Relaxed structures from a DFT study of these cases:
- a 2-atom In cluster on monolayer MoSe2
- a single In adatom on monolayer MoSe2
- a 3-atom In cluster on monolayer MoSe2
- a 4-atom In cluster on monolayer MoSe2
- a 5-atom In cluster on monolayer MoSe2
- a 6-atom In cluster on monolayer MoSe2

They can include metastable forms and reference structures, such as a clean host or a free molecule. Learned potentials proposed many of the starting structures, and made any amorphous part.

A slab (In6Mo16Se32), relaxed in r2SCAN+rVV10:
54
Lattice="13.2152 0 0 6.6076 11.4447 0 0 0 21.8" pbc="T T F"
Se 1.666 0.968 1.983
Se 4.962 0.957 2
Se 8.254 0.957 2
Se 11.55 0.968 1.983
Se 3.305 3.818 2.007
Se 6.608 3.818 2.012
Se 9.91 3.817 2.007
Se 13.215 3.818 1.993
Se 4.956 6.674 2.007
Se 8.259 6.673 2.007
Se 11.563 6.675 2.002
Se 14.868 6.676 2.002
Se 6.607 9.52 1.97
Se 9.913 9.531 2
Se 13.215 9.535 2.004
Se 16.518 9.531 2
Mo 6.607 11.436 3.603
Mo 9.919 11.442 3.646
Mo 16.512 11.443 3.646
Mo 6.608 -0.001 3.661
Mo 4.955 2.859 3.666
Mo 8.26 2.859 3.666
Mo 11.573 2.872 3.659
Mo 14.857 2.873 3.659
Mo 6.607 5.725 3.67
Mo 9.917 5.724 3.662
Mo 13.215 5.721 3.655
Mo 16.514 5.724 3.663
Mo 4.962 8.585 3.657
Mo 8.253 8.585 3.656
Mo 11.565 8.578 3.661
Mo 14.865 8.578 3.661
Se 1.636 0.936 5.287
Se 4.955 0.95 5.319
Se 8.261 0.95 5.319
Se 11.58 0.936 5.29
Se 3.299 3.813 5.324
Se 6.607 3.814 5.326
Se 9.917 3.813 5.324
Se 13.215 3.816 5.327
Se 4.953 6.682 5.327
Se 8.262 6.681 5.327
Se 11.568 6.673 5.323
Se 14.862 6.673 5.323
Se 9.908 9.539 5.319
Se 13.215 9.537 5.319
Se 16.522 9.54 5.319
Se 6.608 9.563 5.297
In 1.452 1.695 8.176
In 11.744 1.729 8.179
In 8.031 9.396 8.183
In 18.298 9.445 8.17
In 8.026 11.29 10.413
In 18.355 11.31 10.412

A slab (In6Mo16Se32), relaxed in r2SCAN+rVV10:
54
Lattice="13.2152 0 0 6.6076 11.4447 0 0 0 21.8" pbc="T T F"
Se 1.648 0.955 2.009
Se 4.943 0.959 1.978
Se 8.279 0.953 1.982
Se 11.565 0.952 2.009
Se 3.303 3.814 2.008
Se 6.6 3.818 1.998
Se 9.919 3.817 1.995
Se 13.22 3.812 2.012
Se 4.953 6.679 2.004
Se 8.256 6.678 2
Se 11.564 6.669 1.995
Se 14.871 6.673 2.008
Se 6.606 9.54 2.002
Se 9.906 9.539 1.997
Se 13.219 9.523 1.986
Se 16.522 9.539 1.996
Mo 6.608 0.007 3.612
Mo 8.262 2.863 3.636
Mo 11.554 8.575 3.645
Mo 3.304 0 3.658
Mo 1.655 2.859 3.671
Mo 4.952 2.853 3.66
Mo 11.563 2.861 3.665
Mo 3.309 5.723 3.665
Mo 6.604 5.729 3.658
Mo 9.912 5.723 3.655
Mo 13.213 5.724 3.664
Mo 8.256 8.585 3.658
Mo 14.881 8.586 3.659
Mo 18.17 8.588 3.657
Mo 6.606 11.439 3.665
Mo 16.521 11.436 3.664
Se 1.655 0.948 5.328
Se 4.971 0.94 5.303
Se 8.239 0.957 5.304
Se 11.558 0.953 5.328
Se 3.311 3.813 5.33
Se 6.612 3.811 5.308
Se 9.905 3.816 5.312
Se 13.214 3.817 5.325
Se 4.956 6.683 5.322
Se 8.262 6.678 5.313
Se 11.559 6.677 5.318
Se 14.868 6.679 5.322
Se 6.607 9.534 5.323
Se 9.912 9.534 5.316
Se 16.518 9.54 5.33
Se 13.209 9.555 5.283
In 9.066 0.883 8.166
In 5.974 2.869 8.194
In 14.057 9.904 8.198
In 4.375 0.434 8.276
In 7.559 1.947 10.438
In 12.628 10.905 10.505

A slab (In6Mo16Se32), relaxed in PBEsol:
54
Lattice="13.0708 0 0 6.5354 11.3196 0 0 0 21.5617" pbc="T T F"
Se 4.926 0.945 1.941
Se 1.636 0.953 1.892
Se 11.407 0.955 1.943
Se 3.284 3.789 1.947
Se 13.046 3.8 1.925
Se 6.523 9.405 1.932
Se 9.818 9.414 1.942
Se 8.165 0.945 1.974
Se 6.553 3.78 1.962
Se 9.793 3.777 1.969
Se 4.903 6.6 1.965
Se 8.168 6.576 1.952
Se 11.438 6.606 1.975
Se 14.705 6.609 1.978
Se 13.085 9.428 1.968
Se 16.329 9.429 1.971
Mo 0.004 0.003 3.553
Mo 3.264 0.012 3.568
Mo 4.921 2.826 3.609
Mo 8.169 2.832 3.64
Mo 11.447 2.845 3.615
Mo 14.675 2.844 3.565
Mo 3.274 5.669 3.632
Mo 6.534 5.662 3.635
Mo 9.799 5.662 3.636
Mo 13.07 5.651 3.634
Mo 8.168 8.466 3.595
Mo 11.455 8.497 3.632
Mo 14.705 8.493 3.648
Mo 17.965 8.483 3.627
Mo 13.07 11.306 3.635
Mo 16.333 11.314 3.632
Se 1.62 0.946 5.204
Se 9.778 9.455 5.244
Se 4.866 0.947 5.27
Se 8.17 0.94 5.305
Se 11.478 0.929 5.261
Se 3.251 3.743 5.252
Se 6.527 3.77 5.303
Se 9.815 3.769 5.299
Se 13.084 3.753 5.294
Se 4.901 6.605 5.31
Se 8.167 6.614 5.298
Se 11.44 6.607 5.3
Se 14.707 6.594 5.305
Se 13.068 9.438 5.318
Se 16.353 9.438 5.312
Se 6.556 9.457 5.251
In 1.275 1.494 7.923
In 9.211 10 8.019
In 6.275 9.552 8.111
In 4.704 0.858 8.215
In 11.341 0.931 8.189
In 3.481 3.687 8.17

A slab (In6Mo16Se32), relaxed in rev-vdW-DF2:
54
Lattice="13.2148 0 0 6.6074 11.4444 0 0 0 21.7994" pbc="T T F"
Se 1.653 0.962 1.929
Se 4.976 0.955 1.974
Se 8.254 0.956 2.002
Se 11.537 0.964 1.975
Se 3.316 3.828 1.979
Se 6.623 3.821 1.991
Se 9.902 3.82 1.999
Se 13.194 3.838 1.959
Se 4.957 6.673 1.991
Se 8.259 6.653 1.982
Se 11.564 6.678 2.005
Se 14.866 6.681 2.004
Se 6.597 9.514 1.966
Se 9.924 9.52 1.978
Se 13.228 9.531 1.995
Se 16.51 9.533 1.997
Mo 0.003 0.006 3.601
Mo 3.299 0.012 3.616
Mo 4.977 2.859 3.649
Mo 14.837 2.873 3.612
Mo 8.258 8.558 3.638
Mo 8.259 2.863 3.677
Mo 11.571 2.877 3.655
Mo 3.311 5.734 3.667
Mo 6.605 5.724 3.672
Mo 9.907 5.725 3.675
Mo 13.216 5.714 3.672
Mo 11.583 8.589 3.672
Mo 14.867 8.585 3.683
Mo 18.16 8.575 3.664
Mo 13.216 11.429 3.672
Mo 16.511 11.438 3.669
Se 11.596 0.94 5.31
Se 1.639 0.956 5.266
Se 4.927 0.958 5.318
Se 3.29 3.791 5.3
Se 9.92 3.812 5.348
Se 13.224 3.8 5.342
Se 8.256 6.684 5.349
Se 11.567 6.678 5.349
Se 6.622 9.556 5.301
Se 9.89 9.556 5.297
Se 8.259 0.95 5.352
Se 6.602 3.813 5.352
Se 4.954 6.677 5.357
Se 14.871 6.668 5.352
Se 13.216 9.539 5.366
Se 16.53 9.54 5.356
In 1.293 1.572 8.049
In 9.314 10.097 8.138
In 6.325 9.62 8.225
In 4.794 0.872 8.326
In 11.442 0.963 8.316
In 3.597 3.803 8.29

A slab (In6Mo16Se32), relaxed in PBEsol:
54
Lattice="13.0708 0 0 6.5354 11.3196 0 0 0 21.5617" pbc="T T F"
Se 1.647 0.958 1.936
Se 11.425 0.958 1.935
Se 13.071 3.777 1.944
Se 6.535 9.413 1.925
Se 4.909 0.948 1.953
Se 8.161 0.948 1.952
Se 3.27 3.776 1.962
Se 6.535 3.777 1.967
Se 9.8 3.776 1.961
Se 4.9 6.603 1.962
Se 8.17 6.602 1.962
Se 11.437 6.601 1.957
Se 14.705 6.601 1.957
Se 9.803 9.425 1.952
Se 13.071 9.431 1.956
Se 16.339 9.424 1.953
Mo 6.535 -0.001 3.62
Mo 4.901 2.829 3.627
Mo 8.17 2.829 3.627
Mo 11.449 2.841 3.616
Mo 14.693 2.841 3.617
Mo 6.535 5.665 3.63
Mo 9.809 5.661 3.623
Mo 13.071 5.655 3.615
Mo 16.332 5.661 3.624
Mo 4.908 8.492 3.619
Mo 8.164 8.491 3.618
Mo 11.439 8.486 3.62
Mo 14.702 8.485 3.62
Mo 6.535 11.313 3.564
Mo 9.811 11.317 3.603
Mo 16.331 11.318 3.603
Se 1.619 0.924 5.254
Se 4.9 0.939 5.284
Se 8.171 0.939 5.283
Se 11.452 0.924 5.254
Se 3.259 3.768 5.292
Se 6.535 3.776 5.292
Se 9.812 3.768 5.292
Se 13.07 3.767 5.299
Se 4.899 6.61 5.297
Se 8.173 6.609 5.296
Se 11.443 6.6 5.288
Se 14.698 6.6 5.288
Se 9.8 9.437 5.286
Se 13.07 9.432 5.283
Se 16.341 9.438 5.285
Se 6.536 9.463 5.262
In 1.452 1.803 8.079
In 11.595 1.813 8.074
In 7.982 9.453 8.059
In 18.095 9.475 8.054
In 7.96 11.289 10.336
In 18.149 11.3 10.333

A slab (In6Mo16Se32), relaxed in rev-vdW-DF2:
54
Lattice="13.2148 0 0 6.6074 11.4444 0 0 0 21.7994" pbc="T T F"
Se 1.661 0.965 1.973
Se 4.961 0.956 1.984
Se 8.253 0.956 1.983
Se 11.554 0.965 1.972
Se 3.304 3.817 1.991
Se 6.607 3.818 1.995
Se 9.91 3.816 1.99
Se 13.215 3.817 1.975
Se 4.955 6.675 1.991
Se 8.259 6.675 1.991
Se 11.561 6.676 1.985
Se 14.869 6.677 1.985
Se 6.607 9.524 1.96
Se 9.912 9.531 1.984
Se 13.215 9.536 1.988
Se 16.518 9.531 1.984
Mo 6.607 11.436 3.617
Mo 9.919 11.442 3.647
Mo 16.511 11.442 3.645
Mo 6.607 0 3.661
Mo 4.955 2.859 3.664
Mo 8.259 2.859 3.664
Mo 11.574 2.873 3.657
Mo 14.856 2.872 3.659
Mo 6.607 5.725 3.667
Mo 9.917 5.724 3.66
Mo 13.215 5.721 3.651
Mo 16.513 5.724 3.661
Mo 4.962 8.585 3.658
Mo 8.254 8.585 3.657
Mo 11.566 8.579 3.659
Mo 14.864 8.579 3.66
Se 1.641 0.939 5.309
Se 11.573 0.939 5.309
Se 4.955 0.952 5.334
Se 8.261 0.951 5.334
Se 3.299 3.812 5.338
Se 6.607 3.815 5.34
Se 9.916 3.813 5.338
Se 13.214 3.817 5.341
Se 4.953 6.68 5.342
Se 8.262 6.679 5.341
Se 11.569 6.672 5.336
Se 14.861 6.672 5.337
Se 9.911 9.539 5.332
Se 13.215 9.537 5.334
Se 16.519 9.54 5.331
Se 6.608 9.555 5.318
In 1.483 1.814 8.238
In 11.712 1.824 8.233
In 8.085 9.432 8.242
In 18.285 9.454 8.234
In 8.057 11.36 10.508
In 18.341 11.369 10.504
